DFT results

Crystal	Space group	System	Functional	Remark	¹⁷O nuclear quadrupole coupling e²Qq/h [MHz]	Spin-up minus spin-down electron count in the atom's Voronoi cell [electrons]
monoclinic HfO2	P21/c	Al on Hf's site next to Sn on Hf's site, charge 0, spin 1/2, about C1 symmetry, nucleus: O with 3 Hf at 2.03 to 2.16 Å, 2.92 Å from the atom with the most spin	r²SCAN on HSE06 geometries	a lower, rearranged state exists	-1.06	0.035